Simulation summary

When rhombohedral Na2ScInCl6 (space group #146) is calculated with r2SCAN+SOC, the E_f is -2.0 eV/atom.
We ran r²SCAN on tetragonal CuPt4 (space group #87) (+0.8% (001) biaxial strain) and found that its min. optical phonon freq. at Γ (imag. as negative) is 96.84 cm-1.
We ran HSE on tetragonal Bi2O2Se (space group #139) (uniaxial [100] strain of +0.5%) and found that its computed band gap is 1.0 eV.
When orthorhombic SnO (space group #29) is calculated with r2SCAN+rVV10, the lattice constant a is 5.342 Å, the cell length b is 5.618 Å, the c-axis length is 5.068 Å, the crystallographic density D_x is 5.882 g/cc, the mean distance to the closest neighbouring atom is 2.102 Å and the distance from tin to the closest atom in its first coordination shell is 2.102 Å. In experiments on SnO (tetragonal, P4/nmm), the density is 6.446 g/cm³ (273 K).
When hexagonal Zr4SbC2As (space group #187) is calculated with HSE, the volume per atom is 17 A^3/atom.
We ran TASK on orthorhombic GaS (space group #58) and found that its computed band gap is 2.7 eV. Measurements on GaS (phase not stated) find a band gap of 2.53 eV (single crystal, 298 K, indirect).
We ran OFR2 on rhombohedral ordered Ge0.75Si0.25 (space group #160) and found that its computed minimum direct energy gap is 0.532 eV.
We ran DFT-LDA on orthorhombic MgPtPdSn (space group #47) and found that its E_f is -0.7 eV/atom.
We ran GGA-PBEsol on tetragonal Sc2NiAg (space group #123) and found that its bulk elastic modulus is 102 GPa.
When tetragonal VRu2Si (space group #123) is calculated with BEEF-vdW, the electronic DOS in a window of about ±0.2 eV centered on the Fermi energy is 0.750 states/eV per atom and the Fermi-surface average of v_F is 3.437 10⁵ m/s.
We ran PET-OMAD-S (machine-learned potential) on Au3InSnBi (space group R3) (+5.4% shear strain between [11-20] and [1-100]) (remark: without LO-TO splitting) and found that its highest phonon wavenumber at q = 0 (without LO–TO splitting) is 153 cm-1.
We ran r2SCAN+D3(BJ) on monoclinic Te3SeO8 (space group #6) and found that its reciprocal of the direction-averaged inverse hole effective mass is 1.498 m_e and its ω_max(Γ) of the simulation cell is 860.4 cm-1.
We ran DFT-LDA on Y6SbAs3Se2 (space group C2) and found that its computed band gap is 0.0 eV.
When tetragonal PtFe2Pd (space group #123) is calculated with HSE, the computed band gap is 0.0 eV.
We ran GGA-PBEsol on CaCuSi3 (space group I4mm) and found that its volume per atom is 17 A^3/atom.
We ran r²SCAN on monoclinic ordered CaHf0.5Zr0.5Sb2 (space group #10) and found that its lattice constant a is 7.316 Å, its cell length b is 4.216 Å, its c-axis length is 7.692 Å, its crystallographic density D_x is 6.174 g/cc, its mean distance to the closest neighbouring atom is 2.990 Å and its conventional unit cell angle β is 108.4 deg.